Simulation summary

A surface Cu atom (bonded to O; 1.1 Å below the adsorbate-free surface's top heavy atom; one of 4 alike) beside reacted SiHMe3 (split into C3H9Si (on O) and OH (with O from the slab, with no bond to the surface)) on clean Cu2O(111) (coverage 0.81 per nm²) was studied in HSE06 ΔSCF on r2SCAN+rVV10 geometries (remark: its lab check passed, but had no case like this; another termination may be more stable; the surface is metastable, as it has a lower form; includes a rearrangement of the slab; other products may be lower; less sure for a transition metal in a compound), where its binding energy offset of the copper 2p3/2 photoemission peak from the substrate's own peak equals 0.23 eV.